Calculated properties

## Sr2AgCu [R3m]
GGA-PBEsol results
stiffness matrix element C33: 26.90 GPa
stiffness matrix element C44: 7.22 GPa
direction-averaged Drude plasma frequency: 3.883 eV
intraband plasma energy for polarisation parallel to the basal plane: 3.877 eV
orientationally averaged ρλ figure of merit: 19.82 10⁻¹⁶ Ω m²
in-plane ρ_0 × λ (⊥ c): 19.78 10⁻¹⁶ Ω m²